We ran r2SCAN on the (20-1) surface of CdV2O6 in C2/m and found that its Ead (intact H2, r2SCAN) is -0.12 eV.
When Sc3Sb2Se(010) surface in #71 is calculated with r2SCAN, the Ead (intact H2, r2SCAN) is -0.18 eV.
When CsTmZnTe3(011) surface in #63 is calculated with r2SCAN, the Ead (intact H2, r2SCAN) is -0.20 eV.
When ordered AgTe0.5S1.5(010) surface in #9 is calculated with r2SCAN, the Ead (intact H2, r2SCAN) is -0.06 eV.
We ran r2SCAN on orthorhombic LaInO3(121) surface and found that its Ead (intact H2, r2SCAN) is -0.13 eV.
We ran r2SCAN on kesterite AgCuZnSnSe4(101) surface and found that its Ead (intact H2, r2SCAN) is -0.06 eV.
When the (210) surface of ZrCuGe in Pnma is calculated with r2SCAN, the Ead (intact H2, r2SCAN) is -0.37 eV.
When the (100) surface of CeScO3 in Pnma is calculated with r2SCAN, the Ead (intact H2, r2SCAN) is -0.19 eV.
We ran r2SCAN on MgZnSeS(11-20) surface in #160 and found that its Ead (intact H2, r2SCAN) is -0.15 eV.
We ran r2SCAN on AuCu3-type YIn3(111) surface in #221 and found that its Ead (intact H2, r2SCAN) is -0.26 eV.
When La3SbSe2(010) surface in #71 is calculated with r2SCAN, the Ead (intact H2, r2SCAN) is -0.14 eV.
We ran r2SCAN on the (112) surface of MgZnS2 in P-4m2 and found that its Ead (intact H2, r2SCAN) is -0.15 eV.
When antiperovskite Lu3InN(100) surface in #221 is calculated with r2SCAN, the Ead (intact H2, r2SCAN) is -0.23 eV.
When CaB2C6(0001) surface in #191 is calculated with r2SCAN, the Ead (intact H2, r2SCAN) is -0.22 eV.
When BaGeTeO6(11-22) surface in #149 is calculated with r2SCAN, the Ead (intact H2, r2SCAN) is -0.08 eV.
When La2GeS(001) surface in #141 is calculated with r2SCAN, the Ead (intact H2, r2SCAN) is -0.14 eV.
When RaNb2O6(001) surface in #14 is calculated with r2SCAN, the Ead (intact H2, r2SCAN) is -0.09 eV.
We ran r2SCAN on Mg2GaCr3S8(0001) surface in #166 and found that its Ead (intact H2, r2SCAN) is -0.15 eV.
When the (010) surface of Ti3CSe in Cmcm is calculated with r2SCAN, the Ead (intact H2, r2SCAN) is -0.44 eV.
When Ba4Al5(0001) surface in #194 is calculated with r2SCAN, the Ead (intact H2, r2SCAN) is -0.08 eV.
When BaTaO3(100) surface in #221 is calculated with r2SCAN, the Ead (intact H2, r2SCAN) is -0.23 eV.
When the (102) surface of MgAl2SiN4 in I-42m is calculated with r2SCAN, the Ead (intact H2, r2SCAN) is -0.22 eV.
When the (103) surface of HfTi2N3 in Immm is calculated with r2SCAN, the Ead (intact H2, r2SCAN) is -0.13 eV.
We ran r2SCAN on the (011) surface of Gd7Ni2Te2 in Imm2 and found that its Ead (intact H2, r2SCAN) is -0.11 eV.
When SrPdAl6(001) surface in #123 is calculated with r2SCAN, the Ead (intact H2, r2SCAN) is -0.06 eV.
When the (111) surface of Bi3Ru3O11 in Pn-3 is calculated with r2SCAN, the Ead (intact H2, r2SCAN) is -0.27 eV.
We ran r2SCAN on the (100) surface of K3BiSe3 in P213 and found that its Ead (intact H2, r2SCAN) is -0.06 eV.
When the (001) surface of ScInS3 in I41/amd is calculated with r2SCAN, the Ead (intact H2, r2SCAN) is -0.14 eV.
When Ti4BN2(130) surface in #63 is calculated with r2SCAN, the Ead (intact H2, r2SCAN) is -0.31 eV.
When GdNiC2(111) surface in #38 is calculated with r2SCAN, the Ead (intact H2, r2SCAN) is -0.17 eV.
We ran r2SCAN on Mg2ZnTe3(010) surface in #9 and found that its Ead (intact H2, r2SCAN) is -0.10 eV.
When the (221) surface of Ti8C3N2 in C2/m is calculated with r2SCAN, the Ead (intact H2, r2SCAN) is -0.19 eV.